Pd4Cu3Al2 in No. 164; r2SCAN+SOC (remark: doubtful: it includes the strain energy of another functional's geometry); formation energy from the elements: -0.54 eV atom⁻¹
Mg8SiGe3 in No. 221; r2SCAN; formation energy from the elements: -0.31 eV atom⁻¹
Ca2Al7Ga in No. 21; PET-MAD-S 1.6 (machine-learned potential); formation energy from the elements: -0.23 eV atom⁻¹
WMoS3Se in No. 26; PET-MAD-S 1.6+D3(BJ) (machine-learned potential); formation energy from the elements: -0.95 eV atom⁻¹
TaMo2N3 in P-31m; HSE06 (remark: doubtful: it includes the strain energy of another functional's geometry); formation energy from the elements: -0.59 eV atom⁻¹
Mg2Y3Au3Zn in No. 38; r2SCAN; formation energy from the elements: -0.76 eV atom⁻¹
Na7LiO8 in No. 12; BLYP+D3 (remark: doubtful: it includes the strain energy of another functional's geometry); formation energy from the elements: -1.53 eV atom⁻¹
HfPdSi in No. 189; rev-vdW-DF2 (remark: doubtful: it includes the strain energy of another functional's geometry); formation energy from the elements: -0.93 eV atom⁻¹
CdHg3Te4 in No. 38; MS-PBEl; formation energy from the elements: -0.24 eV atom⁻¹
Rh5CoAl4 in No. 123; PBEsol; formation energy from the elements: -0.83 eV atom⁻¹
InGaAl3Sb5 in R3m; SCAN+rVV10 (remark: doubtful: it includes the strain energy of another functional's geometry); formation energy from the elements: -0.15 eV atom⁻¹
H2Al2TeSeO10 in No. 5; SCAN+rVV10; formation energy from the elements: -1.69 eV atom⁻¹
Sc2AlP3 in No. 21; r2SCAN+rVV10 (remark: doubtful: it includes the strain energy of another functional's geometry); formation energy from the elements: -0.94 eV atom⁻¹
Sc3Mn2IrGe3 in No. 38; PBEsol; formation energy from the elements: -0.73 eV atom⁻¹
Ta2CrS5Se in No. 8; HSE06+D3(BJ) (remark: doubtful: it includes the strain energy of another functional's geometry); formation energy from the elements: -1.06 eV atom⁻¹
Y2HfN3 in No. 164; HSE06 (remark: doubtful: it includes the strain energy of another functional's geometry); formation energy from the elements: -1.85 eV atom⁻¹
Mg4GaSn5 in P4/mmm; PET-MAD-S 1.6 (machine-learned potential); formation energy from the elements: -0.04 eV atom⁻¹
Sc2LiAgHf2Se8 in No. 44; r2SCAN; formation energy from the elements: -1.56 eV atom⁻¹
Ti3C in No. 71; PBEsol; formation energy from the elements: -0.47 eV atom⁻¹
La2CoIn in No. 63; vdW-DF2 (remark: doubtful: it includes the strain energy of another functional's geometry); formation energy from the elements: -0.29 eV atom⁻¹
Au2InSn in No. 59; HSE06 (remark: doubtful: it includes the strain energy of another functional's geometry); formation energy from the elements: -0.19 eV atom⁻¹
In5Sn2 in No. 12; MS-B86bl (remark: doubtful: it includes the strain energy of another functional's geometry); formation energy from the elements: 0.01 eV atom⁻¹
V5Al in No. 65; MACE-MPA-0 (machine-learned potential); formation energy from the elements: -0.09 eV atom⁻¹
Mg3Ni2PdGa3 in No. 174; SevenNet-0 (machine-learned potential) (remark: doubtful: it relaxed to a cell whose proportions differ from the given one's by over 8%); formation energy from the elements: -0.44 eV atom⁻¹